DFT results

When ZnSi5P4 (#87) is calculated with PBEsol, the magnetic moment is 0.0 μB/atom.
We ran r²SCAN on CaMgCd (#187) and found that its magnetic moment is 0.0 μB/atom.